Computed values

[r2SCAN ΔSCF] amorphous Ga2O3, hydroxyl's O at interstitial H (charge -1; with two electrons trapped on metals) (remark: a learned potential made the glass; some sites may ionize in a larger cell; most sites include a lasting rearrangement of the glass): scatter (1σ) of the core-level O 1s binding-energy shift (over 34 sites) = 0.53 eV
[r2SCAN ΔSCF] a-In–Ga–Zn–O with cation ratio In:Ga:Zn = 1:4:1, O atom (of those within 4 Å) whose 1s level changes most at an O vacancy holding one H (charge -1; with two electrons trapped on metals) (remark: not checked against measurements; a learned potential made the glass; some sites may ionize in a larger cell; some sites include a lasting rearrangement of the glass; most sites are probably less stable than at charge +1): scatter (1σ) of the core-level O 1s binding-energy shift (over 26 sites) = 0.51 eV
[HSE06 ΔSCF on r2SCAN geometries] a-In–Ga–Zn–O with cation ratio In:Ga:Zn = 1:2:1, hydroxyl's O at interstitial H (charge +1) (remark: a learned potential made the glass; some sites include a lasting rearrangement of the glass): scatter (1σ) of the core-level O 1s binding-energy shift (over 32 sites) = 0.44 eV
[r2SCAN ΔSCF] gallium zinc oxide (amorphous, 1 Ga per 5 Zn), hydroxyl's O at interstitial H (charge +1) (remark: a learned potential made the glass; some sites include a lasting rearrangement of the glass): scatter (1σ) of the core-level O 1s binding-energy shift (over 28 sites) = 0.42 eV
[HSE06 ΔSCF on r2SCAN geometries] amorphous In-Ga-Zn oxide (In:Ga:Zn = 4:2:3), hydroxyl's O at interstitial H (charge -1; with two electrons trapped on metals) (remark: a learned potential made the glass; most sites may ionize in a larger cell; some sites include a lasting rearrangement of the glass; most sites are probably less stable than at charge +1): scatter (1σ) of the core-level O 1s binding-energy shift (over 24 sites) = 0.44 eV
[r2SCAN ΔSCF] low-density amorphous InGaZnO4 (5.53 g/cm³), hydroxyl's O at interstitial H (charge +1) (remark: a learned potential made the glass; some sites aren't minima in HSE06; some sites include a lasting rearrangement of the glass): scatter (1σ) of the core-level O 1s binding-energy shift (over 37 sites) = 0.44 eV